Simulation summary

Task: estimate the r2SCAN+rVV10 result for single Fe atom on free-standing monolayer 1H-MoSe2 with a V_MoSe3 vacancy complex (one Mo and three neighbouring Se, cut from the upper face) (at the transition state for passing through).
Answer: E_def of the sheet 0.70 eV

Task: estimate the r2SCAN+rVV10 result for a single Ar atom on free-standing single-layer 1H-WSe2 with a monovacancy in the upper Se plane (at the transition state for passing through) (remark: bonds of the sheet break open; new bonds form within the sheet).
Answer: distortion energy of the sheet 6.46 eV and magnetic moment from the integrated net spin density 0.00 Bohr magnetons

Task: estimate the r2SCAN+rVV10 result for single Hf atom on suspended single-layer 1H-MoTe2 with one V_Te in the top face (at the transition state for passing through).
Answer: E_def of the sheet 3.03 eV

Q: What does r2SCAN+rVV10 give for one Ti atom on a free-standing pristine PtS2 monolayer with the octahedral 1T structure (at the transition state for passing through)?
A: The E_def of the sheet is 3.90 eV.